Computed values

r²SCAN predicts that Ni4Sb3Te2 in P63/mmc, #194 (element: Ni) has a mean screening shift of Ni 2p3/2 of -0.12 eV.